Computed values

## SiCl₄ on tetragonal MoSi₂(112), Si-terminated, precovered with C₆H₆ (1.8 nm⁻²), 1.65 nm² cell
optB88-vdW//rev-vdW-DF2 results
remark: the same calculation in rev-vdW-DF2 missed its lab check on clean surfaces; the clean surface's cell may differ in width
adsorption energy difference from the bare surface (positive if weaker): -0.20 eV

## one W adatom on the Cu(110) surface biaxially compressed by 3%
transition-state theory on PBEsol with r²SCAN+rVV10's prefactor results
remark: not checked against measurements; the adatom is metastable, as it's lower once it enters or rearranges the surface; the adatom is partly embedded, or the surface buckles under it
rate constant k_hop(25 °C) per path, second easiest direction: 3.1e-32 s⁻¹
rate constant k_hop(100 °C) per path, second easiest direction: 2.5e-23 s⁻¹
rate constant k_hop(250 °C) per path, second easiest direction: 3.6e-13 s⁻¹
rate constant k_hop(400 °C) per path, second easiest direction: 1.5e-07 s⁻¹